DFT results

triclinic ordered AgInTe<sub>0.75</sub>Se<sub>1.25</sub> [P1, triclinic] by DFT-HSE06 => theoretical bandgap 1.05 eV
titanite-type CaGe<sub>2</sub>O<sub>5</sub> [C2/c, monoclinic], P dopant on a Ge site (6-fold site), 1 out of 8 by DFT-HSE06 => theoretical E<sub>LUMO</sub> − E<sub>HOMO</sub> 0.000 eV
tetragonal ordered Ge<sub>0.5</sub>Si<sub>0.5</sub>O<sub>2</sub> [I-4, tetragonal] by DFT-r2SCAN => theoretical largest energy gap near the Fermi level 5.587 eV, theoretical E<sub>LUMO</sub> − E<sub>HOMO</sub> 5.587 eV
monoclinic LiH<sub>3</sub>NI [P2<sub>1</sub>, monoclinic], neutral H-site vacancy (site 2 of 3), 48-atom simulation cell by r2SCAN+rVV10 => net spin magnetisation per cell 1 Bohr magnetons, maximum local spin moment 0.312 Bohr magnetons
tetragonal Y<sub>3</sub>Ge<sub>2</sub> [P4/mbm, tetragonal] by DFT-PBEsol => bulk elastic modulus 77 GPa
tetragonal Ca<sub>3</sub>Ag<sub>2</sub> [P4/mbm, tetragonal] by r2SCAN+SOC => density of states within about 0.2 eV of the Fermi energy 0.733 states/eV per atom
monoclinic Sr<sub>2</sub>RuZnO<sub>6</sub> [C2/m, monoclinic], Hg dopant on a Zn site, 1 out of 4 by DFT-r2SCAN => density of states within about 0.4 eV of the Fermi energy 0.329 states/eV per atom, spin polarization around the Fermi energy 91.89 %, net spin magnetisation per cell 8 Bohr magnetons, maximum local spin moment 1.245 Bohr magnetons
rhombohedral Ti<sub>3</sub>AlC [R-3m, rhombohedral] by DFT-r2SCAN => density of states within about 0.4 eV of the Fermi energy 0.651 states/eV per atom